Calculated properties

Task: estimate the r2SCAN result for Sc4Rh2PtGa (R-3m).
Answer: cell parameter a 4.608 angstrom and c-axis lattice parameter 22.71 angstrom

Task: estimate the r2SCAN result for LiZrPtGa (F-43m).
Answer: cell parameter a 6.310 angstrom, density 9.598 g/cm^3, avg. NN distance rNN 2.732 angstrom and shortest interatomic contact 2.732 angstrom